Calculated properties

Formula	System	Method	Remark	Result
gaseous GeF3(OH)	name: trifluoro(hydroxy)germane	G0W0@ωB97X-D3(BJ)//ωB97X-D3(BJ)	-	ionization energy of occupied level 7, counted from the highest, degenerate levels grouped 18.8 eV
gaseous Al(NEtMe2)	name: (ethyldimethylamine)aluminium	G0W0@ωB97X-D3(BJ)//ωB97X-D3(BJ)	not checked against measurements	ionization energy of occupied level 7, counted from the highest, degenerate levels grouped 13.2 eV; ionization energy of occupied level 8, counted from the highest, degenerate levels grouped 13.6 eV; ionization energy of occupied level 9, counted from the highest, degenerate levels grouped 13.9 eV; ionization energy of occupied level 10, counted from the highest, degenerate levels grouped 14.5 eV; ionization energy of occupied level 11, counted from the highest, degenerate levels grouped 14.8 eV; ionization energy of occupied level 12, counted from the highest, degenerate levels grouped 15.6 eV
gaseous Mo(NMe2)	name: (dimethylamido)molybdenum	G0W0@ωB97X-D3(BJ)//ωB97X-D3(BJ)	not checked against measurements	ionization energy of occupied level 7, counted from the highest, degenerate levels grouped 11.3 eV; ionization energy of occupied level 8, counted from the highest, degenerate levels grouped 12.8 eV; ionization energy of occupied level 9, counted from the highest, degenerate levels grouped 13.5 eV; ionization energy of occupied level 10, counted from the highest, degenerate levels grouped 14.8 eV; ionization energy of occupied level 11, counted from the highest, degenerate levels grouped 15.1 eV; ionization energy of occupied level 12, counted from the highest, degenerate levels grouped 15.4 eV
gaseous LaCl2(NCO)	name: dichloro(isocyanato)lanthanum	G0W0@ωB97X-D3(BJ)//ωB97X-D3(BJ)	not checked against measurements	ionization energy of occupied level 7, counted from the highest, degenerate levels grouped 15.5 eV; ionization energy of occupied level 8, counted from the highest, degenerate levels grouped 17.2 eV; ionization energy of occupied level 9, counted from the highest, degenerate levels grouped 23.5 eV; ionization energy of occupied level 10, counted from the highest, degenerate levels grouped 27.1 eV; ionization energy of occupied level 11, counted from the highest, degenerate levels grouped 27.5 eV; ionization energy of occupied level 12, counted from the highest, degenerate levels grouped 27.7 eV
gaseous SiMe2(NHtBu)	name: (tert-butylamido)dimethylsilicon	G0W0@ωB97X-D3(BJ)//ωB97X-D3(BJ)	not checked against measurements	ionization energy of occupied level 7, counted from the highest, degenerate levels grouped 12.2 eV; ionization energy of occupied level 8, counted from the highest, degenerate levels grouped 12.4 eV; ionization energy of occupied level 9, counted from the highest, degenerate levels grouped 13.2 eV; ionization energy of occupied level 10, counted from the highest, degenerate levels grouped 13.6 eV; ionization energy of occupied level 11, counted from the highest, degenerate levels grouped 13.9 eV; ionization energy of occupied level 12, counted from the highest, degenerate levels grouped 14.3 eV
gaseous CoH(CO)3	name: tricarbonylhydridocobalt	G0W0@ωB97X-D3(BJ)//ωB97X-D3(BJ)	not checked against measurements	ionization energy of occupied level 7, counted from the highest, degenerate levels grouped 15.2 eV; ionization energy of occupied level 8, counted from the highest, degenerate levels grouped 16.4 eV; ionization energy of occupied level 9, counted from the highest, degenerate levels grouped 17.0 eV; ionization energy of occupied level 10, counted from the highest, degenerate levels grouped 19.3 eV; ionization energy of occupied level 11, counted from the highest, degenerate levels grouped 19.7 eV; ionization energy of occupied level 12, counted from the highest, degenerate levels grouped 35.2 eV
gaseous NbCl5(OH2)	name: aquapentachloroniobium	G0W0@ωB97X-D3(BJ)//ωB97X-D3(BJ)	not checked against measurements	ionization energy of occupied level 7, counted from the highest, degenerate levels grouped 13.4 eV; ionization energy of occupied level 8, counted from the highest, degenerate levels grouped 13.4 eV; ionization energy of occupied level 9, counted from the highest, degenerate levels grouped 13.6 eV; ionization energy of occupied level 10, counted from the highest, degenerate levels grouped 13.8 eV; ionization energy of occupied level 11, counted from the highest, degenerate levels grouped 14.1 eV; ionization energy of occupied level 12, counted from the highest, degenerate levels grouped 15.2 eV
gaseous Ru(CO)3(PMe3)	name: tricarbonyl(trimethylphosphine)ruthenium	G0W0@ωB97X-D3(BJ)//ωB97X-D3(BJ)	not checked against measurements	ionization energy of occupied level 7, counted from the highest, degenerate levels grouped 14.6 eV; ionization energy of occupied level 8, counted from the highest, degenerate levels grouped 14.7 eV; ionization energy of occupied level 9, counted from the highest, degenerate levels grouped 14.9 eV; ionization energy of occupied level 10, counted from the highest, degenerate levels grouped 15.1 eV; ionization energy of occupied level 11, counted from the highest, degenerate levels grouped 15.3 eV; ionization energy of occupied level 12, counted from the highest, degenerate levels grouped 15.5 eV
gaseous Ir(PH3)	name: (phosphine)iridium	G0W0@ωB97X-D3(BJ)//ωB97X-D3(BJ)	not checked against measurements	ionization energy of occupied level 7, counted from the highest, degenerate levels grouped 14.2 eV; ionization energy of occupied level 8, counted from the highest, degenerate levels grouped 21.4 eV
gaseous HfCpH2	name: (cyclopentadienyl)dihydridohafnium	G0W0@ωB97X-D3(BJ)//ωB97X-D3(BJ)	not checked against measurements	ionization energy of occupied level 7, counted from the highest, degenerate levels grouped 13.7 eV; ionization energy of occupied level 8, counted from the highest, degenerate levels grouped 14.1 eV; ionization energy of occupied level 9, counted from the highest, degenerate levels grouped 14.3 eV; ionization energy of occupied level 10, counted from the highest, degenerate levels grouped 18.0 eV; ionization energy of occupied level 11, counted from the highest, degenerate levels grouped 18.5 eV; ionization energy of occupied level 12, counted from the highest, degenerate levels grouped 23.1 eV
gaseous MoCp(CO)	name: carbonyl(cyclopentadienyl)molybdenum	G0W0@ωB97X-D3(BJ)//ωB97X-D3(BJ)	not checked against measurements; a ground state's spin is unsure	ionization energy of occupied level 7, counted from the highest, degenerate levels grouped 12.7 eV; ionization energy of occupied level 8, counted from the highest, degenerate levels grouped 13.3 eV; ionization energy of occupied level 9, counted from the highest, degenerate levels grouped 13.7 eV; ionization energy of occupied level 10, counted from the highest, degenerate levels grouped 13.8 eV; ionization energy of occupied level 11, counted from the highest, degenerate levels grouped 13.9 eV; ionization energy of occupied level 12, counted from the highest, degenerate levels grouped 14.0 eV
gaseous MoHCl2	name: dichlorohydridomolybdenum	G0W0@ωB97X-D3(BJ)//ωB97X-D3(BJ)	not checked against measurements	ionization energy of occupied level 7, counted from the highest, degenerate levels grouped 12.6 eV; ionization energy of occupied level 8, counted from the highest, degenerate levels grouped 12.6 eV; ionization energy of occupied level 9, counted from the highest, degenerate levels grouped 13.1 eV; ionization energy of occupied level 10, counted from the highest, degenerate levels grouped 13.4 eV; ionization energy of occupied level 11, counted from the highest, degenerate levels grouped 13.7 eV; ionization energy of occupied level 12, counted from the highest, degenerate levels grouped 14.0 eV
gaseous Ag(Me-amd)	name: (N,N'-dimethylacetamidinato)silver	G0W0@ωB97X-D3(BJ)//ωB97X-D3(BJ)	not checked against measurements	ionization energy of occupied level 7, counted from the highest, degenerate levels grouped 12.0 eV; ionization energy of occupied level 8, counted from the highest, degenerate levels grouped 12.3 eV; ionization energy of occupied level 9, counted from the highest, degenerate levels grouped 13.1 eV; ionization energy of occupied level 10, counted from the highest, degenerate levels grouped 13.7 eV; ionization energy of occupied level 11, counted from the highest, degenerate levels grouped 14.1 eV; ionization energy of occupied level 12, counted from the highest, degenerate levels grouped 15.0 eV
gaseous Si(OMe)3	name: trimethoxosilicon	G0W0@ωB97X-D3(BJ)//ωB97X-D3(BJ)	not checked against measurements	ionization energy of occupied level 7, counted from the highest, degenerate levels grouped 15.2 eV; ionization energy of occupied level 8, counted from the highest, degenerate levels grouped 15.3 eV; ionization energy of occupied level 9, counted from the highest, degenerate levels grouped 15.8 eV; ionization energy of occupied level 10, counted from the highest, degenerate levels grouped 16.0 eV; ionization energy of occupied level 11, counted from the highest, degenerate levels grouped 16.6 eV; ionization energy of occupied level 12, counted from the highest, degenerate levels grouped 18.0 eV
gaseous GeCl(OH)3	name: chlorotrihydroxygermane	G0W0@ωB97X-D3(BJ)//ωB97X-D3(BJ)	-	ionization energy of occupied level 7, counted from the highest, degenerate levels grouped 17.7 eV; ionization energy of occupied level 8, counted from the highest, degenerate levels grouped 20.0 eV
gaseous B(AsH3)	name: (arsine)boron	G0W0@ωB97X-D3(BJ)//ωB97X-D3(BJ)	not checked against measurements	ionization energy of occupied level 7, counted from the highest, degenerate levels grouped 14.7 eV; ionization energy of occupied level 8, counted from the highest, degenerate levels grouped 21.7 eV